Computed values

formula, space group, functional, result
Os2NBr8, P-1, r2SCAN+rVV10, electron effective mass along a direction 13° from [1−10] 3.6 mₑ; electron effective mass along a direction 15° from [11−1] 11 mₑ; electron effective mass along a direction 14° from [111] 15 mₑ
Ti2YKO6, C2/c, DFT (r2SCAN), electron effective mass along a direction 3° from [001] 3.0 mₑ; me*[010] 8.2 mₑ; conduction-band effective mass 3° off the bc-plane normal 17 mₑ
Ag3GeP7, P21/m, DFT (r2SCAN), electron effective mass along a direction 16° from the reciprocal axis c* 0.32 mₑ; me*[010] 0.38 mₑ; effective electron mass at 16° to the a direction 0.66 mₑ
TcSc3K3O8, R-3m, DFT (r2SCAN), mn* parallel to the (001) plane 3.7 mₑ; effective mass of electrons along the crystallographic c axis 6.0 mₑ
CdYKBr6, P-31c, r2SCAN+rVV10, mn* parallel to the (001) plane 0.71 mₑ; effective mass of electrons along the crystallographic c axis 8.5 mₑ
InBrF2, C2/m, r2SCAN+rVV10, electron effective mass along a direction 9° from [101] 0.36 mₑ; me*[010] 0.43 mₑ; electron effective mass along a direction 11° from [10−1] 0.65 mₑ
SmPm4N5, I4, DFT (r2SCAN), mn* parallel to the (001) plane 0.091 mₑ; effective mass of electrons along the crystallographic c axis 1.3 mₑ
Ba2H3Br, P-3m1, DFT (r2SCAN), mn* parallel to the (001) plane 0.61 mₑ; effective mass of electrons along the crystallographic c axis 0.45 mₑ
C14H8N6S2, P-1, r2SCAN+rVV10, conduction-band effective mass 23° off the bc-plane normal 4.0 mₑ; electron effective mass along a direction 15° from the reciprocal axis c* 4.8 mₑ; electron effective mass along a direction 18° from [110] 12 mₑ
BiCo2GaS6, P21/m, DFT (r2SCAN), me*[010] 0.75 mₑ; electron effective mass along a direction 6° from [101] 1.1 mₑ; electron effective mass along a direction 10° from [10−1] 9.0 mₑ
MnRb3O4, C2, r2SCAN+U, conduction-band effective mass 6° off the bc-plane normal 6.1 mₑ; me*[010] 6.8 mₑ; electron effective mass along a direction 6° from [001] 9.8 mₑ
CrY2O6, C2/c, DFT (r2SCAN), me*[010] 4.0 mₑ; electron effective mass along a direction 13° from [001] 5.3 mₑ; conduction-band effective mass 13° off the bc-plane normal 32 mₑ
ZrCu4S4, I-42m, DFT (r2SCAN), mn* parallel to the (001) plane 0.53 mₑ; effective mass of electrons along the crystallographic c axis 9.5 mₑ
NaYZrS4, P2/m, DFT (r2SCAN), me*[010] 0.34 mₑ; electron effective mass along a direction 4° from [101] 1.0 mₑ; effective mass of electrons in the [10−1] direction 5.6 mₑ
Na2Al2As3, P21/c, DFT (r2SCAN), me*[010] 0.23 mₑ; effective electron mass at 4° to the a direction 0.70 mₑ; electron effective mass along a direction 4° from the reciprocal axis c* 1.8 mₑ
UPa3Rb3N8, R-3m, DFT (r2SCAN), mn* parallel to the (001) plane 6.9 mₑ; effective mass of electrons along the crystallographic c axis 2.9 mₑ